Computed values

1. Cu3GeTa2 [P63/mmc]: r²SCAN g(EF) 0.78 per eV per atom
2. AsBa2GaGe [P21/m]: r²SCAN+rVV10 calculated band gap 0.0 eV
3. GaNb4Te8 [R3m]: r²SCAN+rVV10 number of electrons in occupied 4s states per Ga atom 1.2, band center ε_4s − E_VBM of occupied Ga states -7.09 eV, number of electrons in occupied 4p states per Ga atom 1.9, number of electrons in occupied 4d states per Nb atom 4.3, band center ε_4d − E_VBM of occupied Nb states -2.05 eV, number of electrons in occupied 5s states per Te atom 1.7
4. Fe5Pd5Pt2 [C2/m]: r²SCAN Fermi-level DOS including spin-orbit effects 0.61 per eV per atom
5. Ba4SbPCl2 [P2/m]: r²SCAN+rVV10 shifted to the HSE06 gap refractive index n (λ → ∞) 2.44, optical permittivity ε_opt 5.96, n at 589 nm 2.71, optical anisotropy Δn in the long-wavelength limit 0.032, double refraction for 589 nm light 0.227, lowest photon energy with direct absorption coefficient α_dir ≥ 1 μm⁻¹ 1.44 eV
6. Zr3Ti2Rh3 [Immm]: r²SCAN Bader volume averaged over Zr sites 14.8 Å^3, Bader volume averaged over Ti sites 13.7 Å^3, Bader volume averaged over Rh sites 22.7 Å^3
7. Ba2Br8Pa [C2/m]: r²SCAN+rVV10 formation enthalpy -2.1 eV per atom
8. GaPt6Sn [P4/mmm]: r²SCAN spectral reflectance R(λ) at 450 nm 63 %, spectral reflectance R(λ) at 550 nm 63 %, spectral reflectance R(λ) at 633 nm 64 %, spectral reflectance R(λ) at 650 nm 64 %
9. C2Ni4Sr [Cmmm]: r²SCAN absorptive part of the interband relative permittivity at 0.5 eV 38, absorptive part of the interband relative permittivity at 0.75 eV 43, absorptive part of the interband relative permittivity at 1 eV 41, absorptive part of the interband relative permittivity at 1.25 eV 29, absorptive part of the interband relative permittivity at 1.5 eV 18, absorptive part of the interband relative permittivity at 2 eV 13
10. Li8N2Te [I41md]: r²SCAN number of electrons in occupied 2p states per N atom 5.0, band center ε_2p − E_VBM of occupied N states -0.97 eV, number of electrons in occupied 5s states per Te atom 1.7, band center ε_5s − E_VBM of occupied Te states -10.91 eV, number of electrons in occupied 5p states per Te atom 5.2, band center ε_5p − E_VBM of occupied Te states -2.58 eV
11. LaMnCoC2 [I-4m2]: r²SCAN small-sphere absorption in water over the 400–700 nm range 18 μm²/μm³, small-sphere absorption in water over the 700–1350 nm range 5.7 μm²/μm³
12. Fe2NTa4 [Fd-3m]: r²SCAN unsigned on-site spin magnetic moment (Fe, w/ SOC) 2.36 Bohr magnetons, net spin magnetisation including spin-orbit coupling 4.49 μB per formula unit